Formula & Symmetry & Method & Result & measured \\
\hline
AgZn2GaSe4 & I-42m & r²SCAN & theoretical density 5.45 g/cm3; energy above the lowest-energy combination of other phases 9 meV per atom; atomisation energy per atom 3.03 eV per atom & - \\
ZnSiAs$_2$ & P$\bar{4}$m2, no. 115 & r²SCAN+rVV10 & theoretical density 4.76 g/cm3; energy above the lowest-energy combination of other phases 45 meV per atom; atomisation energy per atom 3.38 eV per atom & ZnSiAs2 (chalcopyrite, I-42d): density = 4.7 g/cm³ \\
Rb2PbO3 & Cmc21 & HSE06 & theoretical band gap 2.7 eV & - \\
Co$_3$TiO$_8$ & Immm, no. 71 & r²SCAN & atomic volume 9 A^3/atom & - \\